First-principles data

Task: estimate the HSE06-D3(BJ)//r2SCAN+rVV10 result for the reaction HfCl4 → HfCl3* + Cl* at a full inhibitor layer of FC6H4NH2 (bound by FC6H4NH2 + OH* → C6H5NF* + H2O; 3.3 per nm²) on non-crystalline HfO$_2$ with 6.7 surface OH groups per square nanometer (supercell area of 1.19 nm²) (remark: not checked against measurements; one patch of a glass that a learned potential made).
Answer: ΔE$_{rxn}$ (separated reactants → adsorbed products) -2.08 eV